According to r2SCAN, B2 NiZn has an electronic density of states near the Fermi level (within about 0.2 eV) of 0.562 states/eV per atom and a Fermi-surface average of vF of 4.760 10⁵ m/s. At the HSE06 level, a sheet of Bi2SSeTe (remark: doubtful) shows a CBM depth below vacuum of 4.5 eV. According to PBE, Zn3InAlO6 [R3m] has a volume of 12 Å³ per atom. According to PBE+D3(BJ), InAlS3 [Cm] has a calculated minimum direct energy gap of 1.928 eV. According to RPBE, MgCd2ZnO4 [Pm] has a shear sound speed (polycrystalline) of 2.283 km/s and a Debye temperature from elastic constants of 312.5 K. According to PBEsol, HfTaSi4 [F222] has a volume of 15 Å³ per atom. According to PBE, Ba3HfZr2O9 [P4/mmm] (under an applied pressure of 3 GPa) has a conduction-band effective mass of 0.48 m_e. According to PBE, a 2D sheet of Bi2SeTe2 (+1% in-plane uniaxial strain perpendicular to the shortest lattice vector) has a calculated minimum direct energy gap of 1.178 eV. According to PET-OMat-S (machine-learned potential), BaMnSn2 [I4/mmm] has a bulk modulus K of 31 GPa. At the SevenNet-l3i5 (machine-learned potential) level, LiNi2Si [P63/mmc] shows a Voigt–Reuss–Hill shear modulus of 53.28 GPa, an E_VRH of 140.5 GPa, a stiffness matrix element C11 of 246.2 GPa, a stiffness matrix element C12 of 115.8 GPa, a stiffness matrix element C13 of 78.53 GPa and a stiffness matrix element C33 of 161.3 GPa. According to PET-OMat-S (machine-learned potential), ordered Sn0.5Ge0.3Si0.2 [Cm] has a bulk modulus K of 46 GPa. According to rVV10, AlB2N2P [Amm2] (remark: doubtful) has a hole eff. mass (directional harmonic avg.) of 0.763 m_e. According to PBE, Cs2LiAlH6 [Fm-3m] has a volume of 15 Å³ per atom. According to PBEsol, NiPdSi2 [P2_1] (under an applied pressure of 12 GPa) has a longest center-to-vertex distance in the Ni coordination polyhedron of 2.738 Å and a relative volume change of -5.633 %. At the r2SCAN level, CdAlS2Cl [P2/m] shows a volume of 23 Å³ per atom. According to rVV10, GeSb2S4 [R3m] (-0.5% uniaxial strain parallel to [0001]) has a volume of 24 Å³ per atom. According to PET-OMat-S (machine-learned potential), ordered W0.5Mo0.5Si2 [P4/mmm] (+1% uniaxial strain parallel to [110]) has a volume of 14 Å³ per atom. According to GLLB-SC, Ga3PAs2 [Pmm2] has a calculated electronic band gap of 1.6 eV. When BiI3 (R-3) is measured, the formation enthalpy is -151 kJ/mol (298 K). According to PET-OMat-S+D3(BJ) (machine-learned potential), BiI3 [P-31m] has a formation energy from the elements of -0.8 eV atom⁻¹. According to GW (G0W0 from PBE), α-NaS has a calculated minimum direct energy gap of 3.730 eV. According to PBE, Sc4AlN5 [I4/mmm] (at 5 GPa) has a lattice parameter a of 3.128 Å, a c-axis length of 21.92 Å, a D_calc of 4.286 g cm⁻³, a mean nearest-neighbour (NN) spacing of 2.135 Å, a shortest N–neighbor distance in the first coordination shell of 2.064 Å and a longest center-to-vertex distance in the N coordination polyhedron of 2.288 Å. At the PBE level, CuCo7 [P4/mmm] (ε_biax = -1% in the (001) plane) shows a net magnetic moment μ of 1.4 μ_B/atom. At the PBE level, Na2Pt [P6_3/mmc] (ε_biax = +1.5% in the (10-10) plane) shows a lowest Γ-point phonon frequency excluding acoustic modes (imaginary reported as negative) of -25.05 1/cm. At the PBEsol level, AlBNP [P3m1] (ε_biax = -3% in the (0001) plane) shows a lowest Γ-point phonon frequency excluding acoustic modes (imaginary reported as negative) of 179.7 1/cm.